First-principles data

compound  symmetry  system  theory  remark  surface energy [J/m2]
GdCo₂Ni₂B(111) surface  Cmmm  -  r²SCAN  -  2.0
AgCdGaSe3  I-42d  (106) surface  r²SCAN  -  0.4
Cu₂MgSiTe₄(001) surface  I-42m  -  r²SCAN  -  0.3
NiPdP  P-62m  (10-10) surface, no spin  r²SCAN  -  1.1
Hf₁₅ReO₃₂(2-10) surface  P1  -  r²SCAN  may be polar  1.6
Ta₁₈AgGe₁₁(20-1) surface  C2  -  r²SCAN  -  1.8
Sb₄SiSe₈(110) surface  F-43m  -  r²SCAN+rVV10  -  0.3
Cs₃HTe₂(10-4) surface  P2₁/c  -  r²SCAN+rVV10  -  0.2
Nb₂SeF₁₄(001) surface  P2₁/c  -  r²SCAN+rVV10  -  0.1
Sr₃PbI₈(2-11) surface  P-1  -  r²SCAN  -  0.1
Ta₂Ni₇(110) surface  C2/m  no spin  r²SCAN  -  2.7
CeCu₄Al(131) surface  Cmmm  -  GGA-PBEsol  -  1.6
B20 RuGe(100) surface  P2₁3  -  r²SCAN  -  1.8
TiRh₂Be(311) surface  Fm-3m  -  r²SCAN  -  2.8
Ge₈Si₁₅CS₄₈(11-1) surface  P1  -  r²SCAN  -  0.3
LiB(0001) surface  R-3m  -  r²SCAN+rVV10  -  0.3